First-principles data

- Ba₂SrTl₃S₃Cl₃ (Cm): rVV10 mean electron mass 0.34 m_e
- TiNbPd4 (Cmmm): RPA@r2SCAN (remark: doubtful: the cell and its end members may not have kept one structure) energy of mixing from NbPd2 and TiPd2 in the I4/mmm structure -19.09 meV/atom
- CaZn2In (P4/mmm): GAM (remark: without LO-TO splitting) top optical phonon 223 cm-1
- ordered KIn₀.₅Ga₀.₅S₂ (I-4): optB88-vdW (remark: without LO-TO splitting) top optical phonon 346 cm-1
- SrAs₂ (P2₁/m): HSE06 energy of formation -0.84 eV/atom
- ordered Ge₀.₅Si₀.₅C (P-4m2), +2% isotropic strain within the (001) plane: MACE-MPA-0 (machine-learned potential) energy relative to the unstrained cell 9.001 meV/atom, mean in-plane stress, positive in tension 6.137 GPa
- wurtzite manganous oxide: TPSS (remark: not the ground state) density of states within about 0.2 eV of the Fermi level 0.070 states/eV per atom, spin polarisation near the Fermi level 97.28 %, largest spin moment on one atom 4.462 μB; vs measured: MnO (Fm-3m): ordered moment 4.79 μB (for Mn)
- ordered Hf₀.₅Zr₀.₅Si₂C₃ (Cm): HISS volume 11.9 Å³/atom
- LiNCO (Cmcm): r2SCAN+D3(BJ) (remark: without LO-TO splitting) top optical phonon 2237 cm-1
- Ni₂CuIn (I4/mmm): HSE12 volume 13.0 Å³/atom
- La₂RuTe (R-3m): HSE06 volume 29.8 Å³/atom
- MgCN2 (P63/mmc), -3.6% uniaxial strain along [1-100], other dimensions held: B3LYP calculated smallest direct gap 5.670 eV
- ordered Ga₀.₅Al₁.₅BAs₃ (P3m1): r2SCAN mean electron mass 0.24 m_e
- SrMgAl₂ (R3m): PBEsol (remark: doubtful) Drude plasma energy (along c) 4.224 eV
- In₄Ga₂As₃PSb₂ (P1): HSE06 volume 28.0 Å³/atom
- La2Rh4NiPdB2 (I4/mmm): vdW-DF3-opt2 density of states within about 0.4 eV of the Fermi level 0.245 states/eV per atom